Calculated properties

Compound; Space group; Case; Functional; Remark; Result; measured
Pt; Fm-3m; Co migration by the vacancy mechanism, fcc, on Pt's site, paired with a vacancy of Pt; r2SCAN; "In r2SCAN the guest polarises the host, so that the supercell has 24 Bohr magnetons at the lowest form, and 20 at the saddle; The program warned of saddle_point at the lowest form or on the highest hop, so an electronic state may not be the lowest"; "migration barrier for 3D diffusion 1.25 eV; energy of the highest-lying transition state in which the impurity atom moves 0.99 eV; Arrhenius activation energy for diffusion 1.81 eV; vacancy formation energy E_f 0.58 eV; solute-vacancy binding energy (positive = attractive) 0.02 eV"; Pt (phase not stated): activation energy of diffusion = 310.7 kJ/mol (polycrystal, for Co, 1023 to 1323 K)
geikielite (MgTiO3); R-3, no. 148; oxygen vacancy hopping, ion charge: -2, path: the easiest; r2SCAN on a learned potential's paths; -; migration barrier Em 0.77 eV; -